1. monoclinic Sr<sub>2</sub>Ru<sub>3</sub>O<sub>8</sub> [C2/m, no. 12]: Meep, on r2SCAN with the gap of HSE06 wire-grid PER at 248 nm 18.5 dB, wire grid polarizer transmission (248 nm) 55 %